Computed values

formula & space group & expt. & method & remark & result \\
\hline
palladium(111) bonded to lithium tantalate (10−10) (lithium niobate type) & - & - & r2SCAN+rVV10 with HSE06 band edges & - & Φ$_{Bn}$ 2.10 eV \\
P63/mmc BN(0001) on F-43m BeS(111)B & - & - & r2SCAN+rVV10 & - & work of separation W$_{sep}$ 0.451 J/m^2; shortest interfacial contact distance 1.93 Å; interface dipole Δ -1.90 eV \\
Hf$_{4}$Mo$_{2}$GaC$_{5}$ & No. 194 & - & r²SCAN & - & bulk elastic modulus 233 GPa \\
zinc telluride/Cd0.75Zn0.25Se heterojunction, strained to Cd0.75Zn0.25Se (001) & - & - & HSE06 with spin–orbit coupling & - & CBO (Cd0.75Zn0.25Se − ZnTe) -1.35 eV; VBO (ZnTe − Cd0.75Zn0.25Se) 0.877 eV; calculated bandgap of ZnTe 2.01 eV; calculated bandgap of Cd0.75Zn0.25Se 1.54 eV \\
Nb3N2 & Immm & - & r2SCAN+rVV10 with HSE06's edges & - & r2SCAN+rVV10 n-type SBH with GaN(10−10) using band edges from HSE06 1.25 eV; hole barrier height Φ$_{h}$ of the Schottky contact to GaN(10−10), calculated with r2SCAN+rVV10 and HSE06 band-edge positions 1.99 eV \\
film of platinum diselenide (0001) on lithium telluride (111) & - & - & r2SCAN+rVV10 with HSE06 band edges & this method failed a lab check: a barrier's change between two metals on one substrate & Φ$_{Bn}$ 2.64 eV; Φ$_{Bp}$ 0.280 eV \\
Cmc21 BaZnF4(010) on Fm-3m YN(100) & - & - & r2SCAN+rVV10 with HSE06 band edges & - & VBO (BaZnF$_{4}$ − YN) -5.62 eV; CBO (BaZnF$_{4}$ − YN) 0.482 eV \\
film of silver(111) on silica(101) (I-42d) & - & Ag on SiO2 (amorphous): Schottky barrier for electrons 4.1 eV (film, MOS capacitance-voltage) & r2SCAN+rVV10 with HSE06 band edges & this method failed a lab check: a barrier's change between two metals on one substrate & Φ$_{Bn}$ 3.44 eV; Φ$_{Bp}$ 4.39 eV \\
aluminum phosphate (0001)/Ba$_{3}$As$_{2}$O$_{8}$(0001) & - & - & r2SCAN+rVV10 with HSE06 band edges & - & VBO (AlPO$_{4}$ − Ba$_{3}$As$_{2}$O$_{8}$) -0.253 eV; CBO (AlPO$_{4}$ − Ba$_{3}$As$_{2}$O$_{8}$) 1.32 eV \\
Ru$_{5}$Si$_{3}$(010) on top of tin(IV) fluoride (001) & - & - & r2SCAN+rVV10 & this method failed a lab check: work of separation & work of separation W$_{sep}$ 0.915 J/m^2 \\
potassium fluoride (100)/strontium manganite (100) & - & - & r2SCAN+rVV10 with HSE06 band edges & - & VBO (KF − SrMnO$_{3}$) -2.92 eV; CBO (KF − SrMnO$_{3}$) 3.53 eV \\
P63/mmc V2AlC(0001) on P63/mmc Cr2AlC(0001) & - & - & r2SCAN+rVV10 & - & work of separation W$_{sep}$ 6.91 J/m^2; shortest interfacial contact distance 2.66 Å; CPD 0.267 eV \\
interface between amorphous Al$_{2}$Sn$_{2}$O$_{7}$ and gallium nitride & - & - & r²SCAN & a learned potential made the glass & insulator mass density ρ 4.81 g/cm3; insulator's high-frequency relative permittivity ε$_{∞}$ 3.38 \\
I4/mmm Ba3In2O6(001) on I-43m Ca4Al6O13(100) & - & - & r2SCAN+rVV10 & - & work of separation W$_{sep}$ 1.28 J/m^2; shortest interfacial contact distance 1.77 Å; interface dipole Δ 0.408 eV \\
zirconium disulfide (0001) on top of hafnium disulfide (0001) & - & - & r2SCAN+rVV10 & - & work of separation W$_{sep}$ 0.317 J/m^2; shortest interfacial contact distance 3.61 Å; interface dipole Δ 0.0651 eV \\
GaSb$_{0.4375}$As$_{0.5625}$/Al$_{0.0625}$In$_{0.9375}$As heterojunction, strained to InP (001) & - & - & HSE06 with spin–orbit coupling & - & CBO (Al0.0625In0.9375As − GaSb0.4375As0.5625) -0.486 eV; VBO (GaSb0.4375As0.5625 − Al0.0625In0.9375As) 0.260 eV; calculated bandgap of GaSb0.4375As0.5625 0.690 eV; calculated bandgap of Al0.0625In0.9375As 0.465 eV \\
ScZrVOs$_{3}$ & No. 99 & - & r²SCAN & - & formation energy from the elements -0.46 eV atom⁻¹ \\
P4/mbm V3B2(100) on P42/mnm GeO2(100), fit 3 & - & - & r2SCAN+rVV10 & this method failed a lab check: work of separation & work of separation W$_{sep}$ 4.05 J/m^2 \\
Fd-3m Lu2Sn2O7(110) on Pca21 HfO2(110) & - & - & r2SCAN+rVV10 & - & work of separation W$_{sep}$ 2.08 J/m^2; shortest interfacial contact distance 1.97 Å; interface dipole Δ -0.343 eV \\
4H silicon carbide (0001)B/manganese phosphorus trisulfide (001), lattice match 2 & - & - & r2SCAN+rVV10 with HSE06 band edges & - & VBO (SiC − MnPS$_{3}$) 2.01 eV; CBO (SiC − MnPS$_{3}$) 2.17 eV \\
lithium sulfide (111) on top of CaGeN$_{2}$(110) & - & - & r2SCAN+rVV10 & - & work of separation W$_{sep}$ 0.804 J/m^2; shortest interfacial contact distance 1.95 Å; interface dipole Δ -0.222 eV \\
Mo(110) on TaN(110) (rock salt structure) & - & - & r2SCAN+rVV10 & - & interfacial spacing d 1.99 Å \\
lithium telluride (111) on top of cubic lead titanate (100) & - & - & r2SCAN+rVV10 & - & work of separation W$_{sep}$ 0.974 J/m^2; shortest interfacial contact distance 2.05 Å; interface dipole Δ 0.0968 eV \\
beryllium sulfide (110)/ditellurium pentoxide (001) & - & - & r2SCAN+rVV10 with HSE06 band edges & - & VBO (BeS − Te$_{2}$O$_{5}$) 1.88 eV; CBO (BeS − Te$_{2}$O$_{5}$) 2.62 eV \\